Crystal, System, Theory, Remark, XPS chemical shift of Mg 2p3/2 from the substrate component [eV]
bare MgO(100), "surface Mg atom (bonded to 5 O, and to C of the adsorbate; level with the adsorbate-free surface's top heavy atom) beside intact adsorbed AlMe3, coverage 0.71 per nm²", HSE06 ΔSCF on r2SCAN+rVV10 geometries, "its lab check passed, but had no case like this", 0.71